r2SCAN with HSE06 band edges gives Se vacancy in MgZn2Se3 (Cc) (site 4a at 0.39 0.08 0.13) (remark: further charges may be stable) a transition level (2+/0) above E$_v$ of 1.59 eV, a transition level (2+/0) below E$_c$ of 1.19 eV, a transition level (0/2-) above E$_v$ of 2.67 eV and a transition level (0/2-) below E$_c$ of 0.12 eV. r2SCAN predicts that a substitutionally disordered alloy of Bi$_{0.125}$Sc$_{0.875}$VO$_4$ (I4$_1$/amd) has an alloy formation energy relative to the end members of 9.0 meV atom⁻¹, a symmetric Margules parameter W of 0.496 eV per shared site, a crystallographic density D$_x$ of 4.15 g/cm3 and a relative volume deviation from Vegard's law of 0.1 %. HSE06 gives the (010) surface of BaMg2Ti2O7 (Imm2) (ending in TiO2 over BaO, from the bulk band edges) a VBM depth below vacuum of 7.07 eV. r2SCAN predicts that the (001) facet of orthorhombic Sn$_2$OCN$_2$ (Pccn) (terminated by a half-occupied layer of O, with N beneath) has an outward relaxation of surface O atoms relative to the slab center of 0.01 Å.